Calculated properties

The (100) surface plane of Sr-In compound SrIn<sub>8</sub> (space group No. 139) (9.8 Å film) was studied in BEEF-vdW (remark: doubtful: the cells may differ in a second way, such as a distortion that only some of them made, so their differences needn't come from the stated change), where its work function Φ equals 4.0 eV. A neutral Cu vacancy (site 1 of 2) in Cu3Sn (space group I4/mmm) (32-atom cell, Sn-rich) was studied in r²SCAN (remark: doubtful), where its E<sub>f</sub> equals 0.2 eV. Within HSE06+D3(BJ), technetium trichloride (space group No. 12) (remark: doubtful) is found to have a calculated min. direct gap of 1.044 eV. Within HSE, a neutral Ga vacancy (5-fold site) in La2Rh4ZnGa3 (space group P-4m2) (30-atom cell, from the pure elements) (remark: doubtful: it includes the strain energy of another functional's geometry) is found to have an E<sub>f</sub> of 2.6 eV. Within r²SCAN, Pd substituting for Ir in BaIrSnGe (space group P4/nmm) (1 in 8) is found to have a density of states N(E) averaged over approximately E<sub>F</sub> ± 0.4 eV of 0.450 states/eV per atom. Within GGA-PBEsol, the (100) surface plane of UVC<sub>2</sub> (uranium vanadium carbide) (space group No. 62) (5.5 Å film) is found to have a mean nearest-neighbour distance of 2.007 Å, a slab thickness d between the centres of the outermost atoms of 4.275 Å and a min. internuclear distance of 1.886 Å. Sn-site Ga (Ga<sub>Sn</sub>) in beta-WSnO<sub>4</sub> (1 in 4) was studied in r²SCAN, where its a-axis lattice constant equals 7.313 Å, its ⟨d⟩ from the doped site to its 3 NNs equals 1.927 Å and its relative change in volume per atom equals -1.433 %. The (110) surface of Sc4RuAg3 (space group P4/mmm) (11.5 Å film) was studied in r2SCAN+rVV10, where its surface energy per unit area equals 1.6 J/m2. Neutral Se on the Y site (Se<sub>Y</sub>) (next to 3 S and 3 Se) in Y<sub>6</sub>Se<sub>2</sub>S<sub>3</sub> (space group No. 2) (33-atom cell, from the pure elements) was studied in GGA-PBEsol (remark: doubtful: it relaxed to a cell whose proportions differ from the given one's by over 8%), where its E<sub>f</sub> equals 3.4 eV. Within r²SCAN, Zr6CN (space group P-31c) is found to have a density of states N(E) averaged over approximately E<sub>F</sub> ± 0.4 eV of 0.816 states/eV per atom. Within r2SCAN+rVV10, a sheet of SnBr2 (space group P-3m1) (4 layers) is found to have a cleaving energy of 0.2 J/m2. the Mg-Ni-Ga compound Mg<sub>2</sub>NiGa<sub>3</sub> (space group No. 63) was studied in DFT-LDA, where its density of states N(E) averaged over approximately E<sub>F</sub> ± 0.4 eV equals 0.341 states/eV per atom. Within HSE, the (010) surface of Pb3SSeTe (space group P21/m) (8.7 Å film) is found to have an ionization potential of 5.1 eV. Ba-site La (La<sub>Ba</sub>) in Ba<sub>2</sub>CuO<sub>3</sub> (barium copper oxide) (space group No. 71) (1 in 10) was studied in PBEsol+DMFT, where its largest paramagnetic-state d-shell local moment at long times equals 0.357 Bohr magnetons and its largest instantaneous d-shell magnetic moment equals 0.890 Bohr magnetons. beta-tin tetraborate was studied in DD-r2SCANH, where its calculated largest eigenvalue gap in the neighborhood of the Fermi level equals 5.809 eV and its calculated HOMO-LUMO gap equals 5.809 eV. the Ti-Rh-Pt-Zn compound TiRhPtZn (space group No. 119) was studied in vdW-DF2, where its density of states N(E) averaged over approximately E<sub>F</sub> ± 0.4 eV equals 0.394 states/eV per atom. The (110) surface plane of Mg-Hf-Pt-Pd compound MgHfPtPd (space group No. 216) (9.1 Å film) was studied in GGA-PBEsol, where its work function Φ equals 4.1 eV. Within HSE, a neutral Ca monovacancy (V<sub>Ca</sub>) in CaNiCuSi<sub>2</sub> (calcium nickel copper silicide) (space group No. 119) (25-atom cell) is found to have a density of states N(E) averaged over approximately E<sub>F</sub> ± 0.4 eV of 0.387 states/eV per atom. Within GGA-PBEsol, Ga<sub>5</sub>NPAs<sub>3</sub> (space group No. 44) is found to have a lowest optical phonon frequency at Γ (imaginary shown as negative) of 58.06 1/cm. A neutral Ni monovacancy (V<sub>Ni</sub>) (site 4 of 4) in Hf-Pd-Ni compound Hf<sub>2</sub>PdNi<sub>9</sub> (space group No. 123) (48-atom cell) was studied in r2SCAN+rVV10, where its density of states N(E) averaged over approximately E<sub>F</sub> ± 0.4 eV equals 0.768 states/eV per atom, its spin polarisation near the Fermi level equals -46.08 %, its total spin moment per cell equals 8.833 Bohr magnetons and its largest on-site spin moment equals 0.804 Bohr magnetons. Ca2LaYAl4Si4 (space group C2/m) was studied in BEEF-vdW, where its density of states N(E) averaged over approximately E<sub>F</sub> ± 0.4 eV equals 0.424 states/eV per atom. SrCa<sub>3</sub>Au<sub>2</sub>O<sub>4</sub>Cl<sub>2</sub> (space group No. 6) was studied in HSE, where its ΔH<sub>mix</sub> relative to Ca<sub>2</sub>AuO<sub>2</sub>Cl (R-3m) and Sr<sub>2</sub>AuO<sub>2</sub>Cl (R-3m) equals 7.822 meV per atom. Within rVV10, TaMo<sub>3</sub>Se<sub>8</sub> (tantalum molybdenum selenide) (space group No. 6) is found to have a density of states N(E) averaged over approximately E<sub>F</sub> ± 0.4 eV of 0.363 states/eV per atom. The (100) surface plane of Ni-Cu compound Ni<sub>4</sub>Cu<sub>5</sub> (space group No. 139) (11.2 Å film) was studied in GGA-PBEsol, where its work function Φ equals 4.6 eV. Neutral Ni on the Ru site (Ni<sub>Ru</sub>) in Ru-Pt-Ni-Al compound RuPt<sub>2</sub>NiAl<sub>4</sub> (space group No. 139) (32-atom cell) was studied in HSE, where its density of states N(E) averaged over approximately E<sub>F</sub> ± 0.4 eV equals 0.274 states/eV per atom. Within PET-OMAD-S (machine-learned potential), the (10-10) surface plane of Mg-Y-Pt-Al compound Mg<sub>3</sub>Y<sub>3</sub>Pt<sub>2</sub>Al (space group No. 189) (6.4 Å film) is found to have a surface energy per unit area of 1.2 J/m2. Within GGA-PBEsol, BeZnCuGaS<sub>4</sub> (space group No. 82) is found to have a D<sub>calc</sub> of 4.014 g/cm³, a mean nearest-neighbour distance of 2.178 Å, an a-axis lattice constant of 5.202 Å, a length of lattice vector c of 10.27 Å, a Be–neighbour distance averaged over the 4 closest atoms of 2.111 Å and a Zn–neighbour distance averaged over the 4 closest atoms of 2.324 Å. Within r2SCAN+D3(BJ), a 2D slab of ZrSn<sub>3</sub>S<sub>7</sub>Se (space group No. 6) (1 layer) is found to have a harmonic mean of the directional hole effective masses of 0.315 mₑ. Zr-site Nb (Nb<sub>Zr</sub>) in Zr-Pd-In compound ZrPd<sub>6</sub>In (space group No. 123) (1 in 4) was studied in r2SCAN-L (remark: doubtful: the average over energy may be far from the value at the Fermi level itself, and can even change the other way), where its density of states N(E) averaged over approximately E<sub>F</sub> ± 0.4 eV equals 0.340 states/eV per atom. Within r²SCAN, the (10-10) surface plane of Sc<sub>2</sub>BiSe (scandium bismuth selenide) (space group No. 166) (6.9 Å film) is found to have a density of states N(E) averaged over approximately E<sub>F</sub> ± 0.2 eV of 0.693 states/eV per atom. Within revPBE0, MgHg<sub>2</sub>S<sub>3</sub> (magnesium mercury sulfide) (space group No. 36) is found to have a calculated bandgap energy of 2.4 eV. Sr<sub>3</sub>CoC<sub>3</sub>N<sub>3</sub> (space group No. 176) was studied in r2SCAN+rVV10, where its volume per atom equals 17 A^3/atom.